Calculated properties

Crystal & Symmetry & System & Theory & Remark & Result \\
\hline
Mn$_{6}$GaSn$_{2}$Si$_{3}$ & Cmmm & pressure: 4 GPa & PBEsol+DMFT & - & maximum long-time d-shell magnetic moment in the paramagnetic phase 1.132 μ_B; largest instantaneous d-shell moment m$_{inst}$ 2.192 μ_B; quasiparticle mass enhancement factor m*/m$_{b}$ 2.115 \\
ZrTe2 & R-3m & +2.4% uniaxial strain along [11-20] & HSE06+D3(BJ) & - & mean atomic volume 29.5 Å^3/atom \\
KLiCdSe$_{2}$ & I$\bar{4}$m2 & - & PBEsol & - & bulk elastic modulus 25 GPa \\
Li$_{2}$Ni$_{3}$Si & R$\bar{3}$m & - & r2SCAN+rVV10 & - & mean atomic volume 12.0 Å^3/atom \\
InGa2BN4 & Pm & - & HSE06 & - & mean atomic volume 10.8 Å^3/atom \\
SrCaCdS$_{3}$ & C2/c & using the SrCaMgS$_{3}$ cell parameters & PBEsol & - & computed smallest direct gap 2.330 eV \\
Bi$_{2}$STeF$_{2}$ & P3m1 & - & LDA & - & mean atomic volume 23.2 Å^3/atom \\
NbAu3 & P63/mmc & - & PBEsol & - & elastic stiffness c33 342.5 GPa; elastic stiffness c44 65.89 GPa; Poisson's ratio ν$_{H}$ in the Hill approximation 0.374; longitudinal sound velocity v$_{l}$ (polycrystalline) 3.929 km s⁻¹; isotropic aggregate V$_{S}$ 1.762 km s⁻¹; θ$_{D}$ from the mean sound velocity 229.4 K \\
MgY$_{2}$O$_{4}$ & Imma & - & DD-RSH-CAM & - & computed smallest direct gap 6.685 eV \\
InGaNSb & Pmn21 & - & PET-OMat-S (machine-learned potential) & - & bulk elastic modulus 67 GPa \\
TiHg & P4/mmm & - & PBEsol & - & total magnetic moment per atom 0.25 μ_B/atom \\
Sc$_{4}$Ga$_{2}$CN & P$\bar{3}$m1 & - & mBEEF & - & mean atomic volume 16.7 Å^3/atom \\
Ba$_{2}$CrTaSO$_{5}$ & I4mm & - & PBEsol & not the ground state & elastic stiffness c44 58.37 GPa; largest on-site spin moment 2.473 μ_B; Poisson's ratio ν$_{H}$ in the Hill approximation 0.252; longitudinal sound velocity v$_{l}$ (polycrystalline) 5.593 km s⁻¹; isotropic aggregate V$_{S}$ 3.222 km s⁻¹; θ$_{D}$ from the mean sound velocity 438.3 K \\
Cd$_{3}$SnTe$_{4}$ & I$\bar{4}$2m & using the Zn$_{3}$SnTe$_{4}$ cell parameters & HSE06 & - & computed VBM–CBM gap 1.03 eV \\
Hf$_{4}$AuGeN$_{2}$ & P$\bar{6}$m2 & - & PBEsol & without LO-TO splitting & ω$_{max}$(Γ) 530 cm^-1 \\
Rb$_{2}$HgF$_{6}$ & Fm$\bar{3}$m & - & r2SCAN+SOC & - & mean atomic volume 17.8 Å^3/atom \\